According to DFT (r2SCAN), TaNb4TiC3 (space group Cm) has an average Ti-site bond length (3 nearest neighbors) of 2.145 Å.